Calculated properties

## amorphous SiO$_{2}$ film on a β-Ga$_{2}$O$_{3}$($\bar{2}$01) substrate, interstitial H (charge +1; 0.3 Å into the β-Ga2O3 from the interface; nearest its centre are H at 0.0 Å, O at 1.0 Å and Ga at 2.6 Å) in a stack
PBEsol on HSE06 geometries results
remark: atoms' shifts narrowly missed their lab check; one small model of the interface; a lower structure may be missing
initial-state O 1s binding-energy shift caused by the defect (one atom 3.1 Å from the defect's centre): 0.45 eV
initial-state O 1s binding-energy shift caused by the defect (one atom 3.2 Å from the defect's centre, the lower in value of 2 sorts there): 0.39 eV
initial-state O 1s binding-energy shift caused by the defect (one atom 3.2 Å from the defect's centre, the higher in value of 2 sorts there): 0.50 eV
initial-state O 1s binding-energy shift caused by the defect (mean over 2 atoms 3.4 Å from the defect's centre): 0.69 eV
initial-state Si 2p binding-energy shift caused by the defect (one atom 3.4 Å from the defect's centre): 0.38 eV
initial-state O 1s binding-energy shift caused by the defect (one atom 3.5 Å from the defect's centre): 0.72 eV

## amorphous SiO$_{2}$ with a surface OH density of 4.1 nm⁻², band of the bend of OH bonded to Si (mixed with the rock of CH3 bonded to C; rock of CH3 bonded to N; the highest in wavenumber of 3 such; 2 modes per cell) at the reacting site before the step (O)2Hf(NEtMe)2* + H2O → (O)2Hf(NEtMe)(OH)* + HNEtMe (earlier: Hf(NEtMe)4 binds at O-H and loses NEtMe as HNEtMe, then the grafted group loses NEtMe as HNEtMe to another O-H), slab model with a cell area of 1.5 nm²
PBEsol results
remark: not checked against measurements; one small patch, and a learned potential made the glass; rough, from few k-points
infrared intensity (per cell, summed over both in-plane directions): 170 km/mol

## HfC [Fm-3m], Co migration by the vacancy mechanism, on Hf's site, paired with a vacancy of Hf, rich limits set by the pure elements or spontaneous vacancies, ignoring other compounds
RPBE on r2SCAN geometries results
remark: the same calculation in r2SCAN missed its lab check; a lower path may be missing; diffusion in real samples may be far faster
activation energy of diffusion with equilibrium vacancies (Hf-rich): 9.63 eV
activation energy of diffusion with equilibrium vacancies (C-rich): 8.51 eV

## amorphous GaZnO_x (Ga/Zn = 1/5), O atom (neighbours Ga at 1.83 Å (which has 4 O), Zn at 2.04 Å (4 O), Zn at 2.08 Å (4 O), Zn at 2.23 Å (5 O); 3.88 Å from the defect) at an O vacancy (charge +2; the missing O was bonded to 4 Zn; nearest metals Zn at 1.6 Å, Zn at 1.9 Å, Zn at 2.2 Å, Zn at 2.5 Å and Zn at 3.1 Å), convolved with a 1 eV broadening function, energies calibrated on the observed peak of ZnO
r2SCAN with half a core hole results
remark: such values missed their lab check; a learned potential made the glass; includes a lasting rearrangement of the glass
onset of the O K-edge absorption (where the cross-section reaches 0.25 Mb): 532.08 eV
centroid of the O K-edge absorption (over 528 to 548 eV): 538.80 eV
peak energy of the O K-edge absorption (1st of 4 peaks): 534.4 eV
peak energy of the O K-edge absorption (2nd of 4 peaks): 536.4 eV
peak energy of the O K-edge absorption (3rd of 4 peaks): 538.9 eV
peak energy of the O K-edge absorption (4th of 4 peaks): 541.1 eV

## titanium carbide (TiC) [#225], Cl$_{\mathrm{i}}$, Cl_C plus the kicked-out C atom, p_HCl = p_H$_{2}$ = 1 bar, competing compounds not considered
PBEsol on rescaled r2SCAN geometries results
remark: not checked against measurements; the lowest interstitial has a host atom off its site, which may take a high barrier to reach
log10 of the solubility in Cl atoms per host atom (100 °C): -62.1
log10 of the solubility in Cl atoms per host atom (400 °C): -36.3
log10 of the solubility in Cl atoms per host atom (800 °C): -24.3

## gaseous ScH(OiPr)2, name: hydridodiisopropoxoscandium
ωB97M-V//ωB97X-D3(BJ) results
remark: not checked against measurements
vertical ionization energy: 9.32 eV
adiabatic ionization energy (the cation is rearranged): 7.31 eV
vertical electron affinity: 0.10 eV
adiabatic electron affinity: 0.35 eV
anion vertical detachment energy: 0.55 eV

## (110) surface of germanium with every outermost atom terminated by a single hydrogen atom, etch step (*Ge)(*GeH)2GeF + HF(g) + NH3(g) → (*GeH)2GeF2 + *GeH + NH3(g) (HF breaking the Ge-Ge back bond, with NH3 as the proton's relay), lateral cell size: 1.36 nm²
rev-vdW-DF2//r2SCAN+rVV10 results
remark: not checked against measurements
co-adsorption energy of both molecules before reaction (negative if bound): -1.04 eV
reaction energy (from the separated reactants to the separated products): 0.00 eV
reaction energy (from the separated reactants to the adsorbed products, before desorption): -0.29 eV
desorption energy of the gaseous product: 0.29 eV

## non-crystalline SiC hydrogenated to 42 at.% H (cell formula Si$_{40}$C$_{44}$H$_{60}$), reaction Si-C + HBr → Si-Br + H-C of one molecule with one Si-C bond, at a 1.89 Å bond chosen for low product energy, attacked Si: 4 C, leaving C: 1 H + 3 Si at 84°, 113° and 116° to the bond
PBE0-D3(BJ) on r2SCAN+rVV10 geometries results
remark: the same calculation in r2SCAN+rVV10 missed its lab check on reaction energies; the glass is a bond-switching model
reaction energy (from the free gas and the empty glass, negative if favourable): -1.64 eV

## magnesium oxide (MgO), B$_{\mathrm{O}}$
HSE06 results
zero phonon line (electron capture at charge +4): 4.42 eV
relaxation energy (electron capture at charge +4): 1.43 eV
emission peak if radiative (electron capture at charge +4): 3.00 eV
emission width at 300 K (electron capture at charge +4): 0.74 eV

## monoclinic hafnia [#14], V$_{\mathrm{O}}$–S$_{\mathrm{O}}$ complex, ground-state configuration in each charge state
HSE06 results
remark: the supercell may bias an open shell's anisotropy; not checked against measurements
change in formation energy at a hydrostatic volume change of -1.5% (charge +1, Fermi level at the valence band top): 43 meV
change in formation energy at a hydrostatic volume change of +1.5% (charge +1, Fermi level at the valence band top): -73 meV
change in formation energy at -2% biaxial strain in the (001) plane (charge +1, Fermi level at the valence band top): 350 meV
change in formation energy at +2% biaxial strain in the (001) plane (charge +1, Fermi level at the valence band top): -411 meV
change in formation energy at -1% strain under uniaxial stress along [100] (charge +1, Fermi level at the valence band top): 12 meV
change in formation energy at +1% strain under uniaxial stress along [100] (charge +1, Fermi level at the valence band top): -24 meV

## amorphous In-Ga-Zn oxide (In:Ga:Zn = 1:1:2), Zn atom (bonded to 4 O; 2.46 Å from the defect) at interstitial H (charge -1; as a hydroxyl; nearest metals Zn at 2.4 Å, Zn at 2.5 Å, Zn at 2.6 Å, Zn at 2.7 Å and In at 2.8 Å)
r2SCAN results
remark: not checked against measurements; a learned potential made the glass; it may ionize in a larger cell; metals trap two of the electrons, and in HSE06 such forms are almost never as stable as charge +1; without the cell's charged background, about 0.2 eV higher per unit of positive charge; with the core hole its sign may differ
initial-state Zn 1s binding-energy shift (relative to its element's mean in the defect-free film): -0.31 eV
initial-state Zn 1s binding-energy shift (relative to the same atom without the defect): -0.28 eV

## amorphous InZnO_x (In/Zn = 2/1), O atom (bonded to 3 In; to 2 In and 1 Zn without the defect; 2.02 Å from the defect) at interstitial H (charge +1; as a hydroxyl; nearest metals In at 2.6 Å, Zn at 2.6 Å, In at 2.7 Å, In at 2.7 Å and In at 3.0 Å)
r2SCAN results
remark: such values missed their lab check; a learned potential made the glass; includes a lasting rearrangement of the glass
quadrupole coupling C_Q of ¹⁷O: 3.51 MHz
field-gradient asymmetry η: 0.88